First-principles data

bare RuAl(110), C atom (bonded to H, 2 C and Ni, and to Ru of the surface; one of 2 alike) of intact adsorbed NiCp2, coverage 1.00 per nm²; r²SCAN ΔSCF on r²SCAN+rVV10 geometries (remark: not checked against measurements; partly dissociated, with a bond stretched by over 18%); work-function-corrected C 1s binding energy shift vs. C with 4 bonded H neighbours in CH4 vapour (Φ of the adsorbate-free surface added) -1.87 eV; C 1s binding-energy shift excluding final-state relaxation, with the pre-adsorption surface work function added (reference: C bonded to 4 H in gas-phase CH4) 2.20 eV; core-hole relaxation component of the carbon 1s binding energy shift relative to C bonded to 4 H in an isolated CH4 molecule, vacuum-aligned by adding the work function of the adsorbate-free slab -4.07 eV
α-cristobalite SiO2(101) surface with 4.9 single silanol groups per nm², C atom (bonded to 2 H, C and In; one of 3 alike) of intact adsorbed InEt3, coverage 0.61 × 10¹⁴ cm⁻²; PBEsol ΔSCF on r²SCAN+rVV10 geometries (remark: not checked against measurements); core-level C 1s binding-energy shift (relative to C bonded to 2 H, C and In in gaseous InEt3) -0.58 eV
bare Ru(0001), C atom (in C6H18N3Si; bonded to 3 H and N; C-N 1.48 Å; one of 5 alike) of reacted SiH(NMe2)3 (split into C6H18N3Si (on Ru) and H (on Ru)), coverage 0.99 per nm²; r²SCAN ΔSCF on r²SCAN+rVV10 geometries (remark: not checked against measurements; other products may be lower); C 1s binding energy shift with respect to C bound to 3 H and one N in gaseous tris(dimethylamino)silane after addition of the adsorbate-free substrate's work function -0.63 eV; initial-state part of the C 1s shift (relative to C bonded to 3 H and N in gaseous SiH(NMe2)3, after adding the adsorbate-free surface's work function) 1.82 eV; final-state (screening) part of the C 1s shift (relative to C bonded to 3 H and N in gaseous SiH(NMe2)3, after adding the adsorbate-free surface's work function) -2.45 eV
NiAl(110) (clean surface), C atom (bonded to 3 H and N; one of 6 alike) of intact adsorbed SiH(NMe2)3, coverage 1.08 × 10¹⁴ cm⁻²; RPBE ΔSCF on r²SCAN+rVV10 geometries (remark: not checked against measurements; at best metastable, as a reacted form is lower; the hole is probably overscreened in this small cell); C 1s binding energy shift with respect to C bound to 3 H and one N in gaseous tris(dimethylamino)silane after addition of the adsorbate-free substrate's work function -0.21 eV
TiN(111), with a full layer of O in the places of the next N, and H on one O in three, C atom (in C4H12N, which has no bond to the surface; bonded to 2 H, N and C) of reacted BuNH2 (turned into C4H12N (with H from the slab, with no bond to the surface)), coverage 1.08 per nm²; PBEsol ΔSCF on r²SCAN+rVV10 geometries (remark: not checked against measurements; an idealized termination; other products may be lower; a charge-transfer final state, so the main line may lie higher); core-level C 1s binding-energy shift (relative to C bonded to 2 H, N and C in gaseous BuNH2, after adding the adsorbate-free surface's work function) 0.22 eV
bare (-111) surface of monoclinic HfO2, C atom (bonded to O and 2 C, and to O of the surface) of intact adsorbed acetylacetone (enol), coverage 0.76 × 10¹⁴ cm⁻²; r²SCAN ΔSCF on r²SCAN+rVV10 geometries (remark: not checked against measurements; at best metastable, as a reacted form is lower); C 1s core-level shift relative to C bonded to O and 2 C in gas-phase Hacac (heavy-atom neighbors at 1.25, 1.43 and 1.50 Å) 0.57 eV; initial-state part of the C 1s shift (relative to C bonded to O and 2 C in gaseous Hacac, 1.25, 1.43 and 1.50 Å from its heavy neighbours) 1.83 eV; final-state (screening) part of the C 1s shift (relative to C bonded to O and 2 C in gaseous Hacac, 1.25, 1.43 and 1.50 Å from its heavy neighbours) -1.26 eV
4H-SiC, Mg_Si defect, 4H polytype, charge -2, on the Si site with 4 C at 1.88 to 1.89 Å, atom: C with 3 Si at 1.81 Å and 1 Mg at 2.08 Å, 2.1 Å from the defect; HSE06 ΔSCF on r²SCAN geometries (remark: such values missed their lab check); C 1s binding energy shift with respect to the corresponding site in the pristine bulk -2.05 eV; C 1s core-level binding energy shift relative to the average over C sites in the perfect crystal -2.07 eV
Al2O3 film on (0001)-oriented 4H-SiC, C atom (bonded to 4 Si at 1.89 to 1.91 Å; 5.9 Å into the 4H-SiC from the interface at the C face (000-1) of 4H-SiC) in a stack; HSE06 ΔSCF (remark: atoms' shifts narrowly missed their lab check; one small model of the interface); E_B − ⟨E_B⟩ for C 1s (average taken inside the 4H-SiC) 0.03 eV
hydroxylated MgO(111), with 13.1 bridging OH per nm², C atom (bonded to 3 H and Al; one of 2 alike) of intact adsorbed AlMe2Cl, coverage 1.09 per nm²; PBEsol ΔSCF on r²SCAN+rVV10 geometries (remark: not checked against measurements); C 1s XPS chemical shift vs. gas-phase Al(CH3)2Cl (its C bonded to 3 H and Al) -3.35 eV
hydroxylated (001) face of anatase-phase TiO2 bearing 4.7 terminal OH groups per square nanometer, C atom (in C2F3O2; bonded to 3 F and C) of the adsorbed product of the step OH* + CF3COOH → O2CCF3* + H2O, coverage 0.78 × 10¹⁴ cm⁻²; HSE06 ΔSCF on r²SCAN+rVV10 geometries (remark: not checked against measurements; the real surface's full reconstruction is left out; the product may have lower forms); ΔE_B(C 1s) relative to C coordinated by 3 F and one C in CF3COOH gas -1.49 eV
adsorbate-free cubic-phase TaN(100) with structural distortion, C atom (in C3H9Si; bonded to 3 H and Si; C-Si 1.89 Å; one of 2 alike) of reacted SiMe3Cl (split into C3H9Si (on Ta) and Cl (on Ta)), coverage 0.65 × 10¹⁴ cm⁻²; PBEsol ΔSCF on r²SCAN+rVV10 geometries (remark: not checked against measurements; the thin slab distorts; the surface is metastable, as it has a lower form; the slab is probably too thin, so it may be 0.4 eV off; other products may be lower); vacuum-referenced C 1s binding-energy shift (work function of the adsorbate-free surface added) vs. C bonded to 3 H and Si in gas-phase trimethylsilyl chloride -2.66 eV
pristine bixbyite-type In2O3(111), C atom (in C2H3O2; bonded to 3 H and C) of reacted acetic acid (split into C2H3O2 (on In) and H (on O)), coverage 0.56 × 10¹⁴ cm⁻²; r²SCAN ΔSCF on r²SCAN+rVV10 geometries (remark: not checked against measurements; other products may be lower); ΔE_B(C 1s) relative to C coordinated by 3 H and one C in AcOH gas -0.84 eV; C 1s BE shift due to initial-state effects (ref. C bound to 3 H and C in AcOH vapour) 0.38 eV; C 1s BE shift due to final-state effects (ref. C bound to 3 H and C in AcOH vapour) -1.22 eV
bare, unpassivated NiSi(010) (space group No. 62, Pnma setting, b shortest), C atom (bonded to H, 2 C and Pt) of intact adsorbed Pt(MeCp)Me3, coverage 0.89 × 10¹⁴ cm⁻²; RPBE ΔSCF on r²SCAN+rVV10 geometries (remark: not checked against measurements; the thin slab distorts; the surface is metastable, as it has a lower form; partly dissociated, with a bond stretched by over 18%; at best metastable, as a reacted form is lower); core-level C 1s binding-energy shift (relative to C bonded to H, 2 C and Pt in gaseous Pt(MeCp)Me3, 1.41, 1.43 and 2.33 Å from its heavy neighbours, after adding the adsorbate-free surface's work function) -1.37 eV
Mo(110)-(2×1) with 0.5 ML of O in threefold hollow sites, C atom (bonded to 2 O and C) of intact adsorbed tBuCOOH, coverage 0.89 × 10¹⁴ cm⁻²; RPBE ΔSCF on r²SCAN+rVV10 geometries (remark: not checked against measurements); core-level C 1s binding-energy shift (relative to C bonded to 2 O and C in gaseous tBuCOOH, after adding the adsorbate-free surface's work function) -2.09 eV
bare amorphous InGaZnO4, C atom (bonded to 2 H, C and Al; C-C 1.53 Å, C-Al 1.96 Å) of intact adsorbed AlEt3, coverage 0.86 per nm²; PBEsol ΔSCF on r²SCAN+rVV10 geometries (remark: not checked against measurements; one small patch, and a learned potential made the glass; at best metastable, as a reacted form is lower); C 1s BE shift from C bound to 2 H, C and Al in gas-phase TEAl -0.33 eV
Ir(111)-(2×2)-O (θ = 1/4, fcc sites), C atom (bonded to H and 2 C; one of 3 alike) of intact adsorbed pyridine, coverage 0.98 × 10¹⁴ cm⁻²; RPBE ΔSCF on r²SCAN+rVV10 geometries (remark: not checked against measurements; at best metastable, as a reacted form is lower); core-level C 1s binding-energy shift (relative to C bonded to H and 2 C in gaseous pyridine, 1.39 and 1.39 Å from its heavy neighbours, after adding the adsorbate-free surface's work function) -0.52 eV
hydroxyl-terminated α-Al2O3(0001) at a bridging OH coverage of 15.3 nm⁻², C atom (bonded to H, O and 2 C; one of 4 alike) of intact adsorbed Hf(OiPr)4, coverage 0.73 × 10¹⁴ cm⁻²; PBEsol ΔSCF on r²SCAN+rVV10 geometries (remark: not checked against measurements); core-level C 1s binding-energy shift (relative to C bonded to H, O and 2 C in gaseous Hf(OiPr)4) -0.95 eV
GaAs(110) (clean surface), C atom (bonded to H, N and C; one of 2 alike) of intact adsorbed pyridine, coverage 0.74 × 10¹⁴ cm⁻²; HSE06 ΔSCF on r²SCAN+rVV10 geometries (remark: not checked against measurements; less sure, as electrons probably drifted into a level that the hole pulls down); core-level C 1s binding-energy shift (relative to C bonded to H, N and C in gaseous pyridine) -0.28 eV
adsorbate-free W (110) facet, C atom (in C6H6N; bonded to N and 2 C, and to W of the surface) of the adsorbed product of the step aniline → NHPh* + H* (aniline dissociates at a bond to H), coverage 0.88 × 10¹⁴ cm⁻²; r²SCAN ΔSCF on r²SCAN+rVV10 geometries (remark: not checked against measurements; the product may have lower forms); core-level C 1s binding-energy shift (relative to C bonded to N and 2 C in gaseous aniline, after adding the adsorbate-free surface's work function) -1.08 eV; initial-state part of the C 1s shift (relative to C bonded to N and 2 C in gaseous aniline, after adding the adsorbate-free surface's work function) 2.03 eV; final-state (screening) part of the C 1s shift (relative to C bonded to N and 2 C in gaseous aniline, after adding the adsorbate-free surface's work function) -3.11 eV
monoclinic Ga2O3, (F_O + C_O) complex, charge +1, on the O site with 3 Ga at 1.84 to 1.94 Å, atom: C with 1 O at 1.62 Å and 3 Ga at 1.93 to 1.95 Å, part of the defect; r²SCAN ΔSCF (remark: such values missed their lab check; less sure, as charge may have moved towards the hole); C 1s core-level shift with respect to the carbon interstitial in the +4 charge state -7.81 eV; final-state relaxation contribution to the C 1s BE shift (reference: C interstitial at charge +4) -0.90 eV
hydroxylated (-111) surface of monoclinic ZrO2 with 4.5 bridging OH groups per nm², C atom (in C5H9O2; bonded to 4 C) of reacted tBuCOOH (split into C5H9O2 (on Zr) and H (on O)), coverage 0.75 × 10¹⁴ cm⁻²; r²SCAN ΔSCF on r²SCAN+rVV10 geometries (remark: not checked against measurements; other products may be lower); core-level C 1s binding-energy shift (relative to C bonded to 4 C in gaseous tBuCOOH) -1.09 eV; initial-state part of the C 1s shift (relative to C bonded to 4 C in gaseous tBuCOOH) -0.01 eV; final-state (screening) part of the C 1s shift (relative to C bonded to 4 C in gaseous tBuCOOH) -1.08 eV
adsorbate-free Rh (111) facet, C atom (in C2H5; bonded to 2 H and C, and to 2 Rh of the surface; one of 2 alike) of reacted GaEt3 (split into C2H5Ga (on Rh) and 2 × C2H5 (on Rh)), coverage 1.01 × 10¹⁴ cm⁻²; RPBE ΔSCF on r²SCAN+rVV10 geometries (remark: not checked against measurements; other products may be lower); core-level C 1s binding-energy shift (relative to C bonded to 2 H, C and Ga in gaseous GaEt3, after adding the adsorbate-free surface's work function) -0.54 eV
bare CoSi2(111) slab whose topmost trilayer is Si–Co–Si, C atom (in C4H10AlO; bonded to 3 H and Al) of reacted AlMe2(OiPr) (split into C4H10AlO (on Co and Si) and CH3 (on Si)), coverage 0.91 × 10¹⁴ cm⁻²; r²SCAN ΔSCF on r²SCAN+rVV10 geometries (remark: not checked against measurements; other products may be lower); C 1s binding energy plus adsorbate-free surface work function, minus the 1s binding energy of C bonded to 3 H and Al in gaseous dimethylaluminium isopropoxide -0.58 eV; initial-state part of the C 1s shift (relative to C bonded to 3 H and Al in gaseous AlMe2(OiPr), after adding the adsorbate-free surface's work function) 1.30 eV; final-state (screening) part of the C 1s shift (relative to C bonded to 3 H and Al in gaseous AlMe2(OiPr), after adding the adsorbate-free surface's work function) -1.88 eV
Si(100)-(2×1), with one OH and one H on each dimer, and every OH on the same side of the row, C atom (in C8H25N4Zr; bonded to 3 H and N; one of 8 alike) of reacted Zr(NMe2)4 (turned into C8H25N4Zr (with H from the slab, on O)), coverage 0.85 per nm²; PBEsol ΔSCF on r²SCAN+rVV10 geometries (remark: not checked against measurements; other products may be lower); C 1s core-level shift relative to C bonded to 3 H and N in gas-phase Zr(NMe2)4 -0.85 eV
SiO2 on the polar planes of SiC (4H polytype), C atom (bonded to 1 H at 1.08 Å and 3 Si at 1.86 to 1.87 Å; bonded to the added H; 0.8 Å into the 4H-SiC from the interface at the C face (000-1) of 4H-SiC) at interstitial H (charge 0; spin moment 1 μB; 0.3 Å into the amorphous SiO2 from the interface at the C face (000-1) of 4H-SiC) in a stack; PBEsol ΔSCF on HSE06 geometries (remark: atoms' shifts narrowly missed their lab check; one small model of the interface; the mean of any spin-split line); XPS binding-energy shift of C 1s from the same atom's defect-free value -0.29 eV
hydroxylated wurtzite ZnO(0001), with 5.6 bridging OH per nm², C atom (in C6H6N; bonded to N and 2 C) of the adsorbed product of the step OH* + aniline → NHPh* + H2O, coverage 0.92 per nm²; HSE06 ΔSCF on r²SCAN+rVV10 geometries (remark: not checked against measurements; the slab has an unscreened polarization field; the product may have lower forms); C 1s BE shift from C bonded to N and 2 C in aniline vapor -2.46 eV
beta-Si3N4, (H_i + C_Si) complex, charge -3, atom: C with 1 H at 1.07 Å, 2 N at 1.51 to 1.53 Å and 1 Si at 2.00 Å, part of the defect; PBEsol ΔSCF on r²SCAN geometries (remark: such values missed their lab check); ΔE_B(C 1s) relative to C_Si (q = 0) -6.13 eV
zinc-blende BN, C_B defect, charge -1, atom: C with 3 N at 1.48 to 1.49 Å and 1 B at 1.61 Å, part of the defect; PBEsol ΔSCF on r²SCAN geometries (remark: such values missed their lab check); ΔE_B(C 1s) relative to C_N (q = -1) 5.23 eV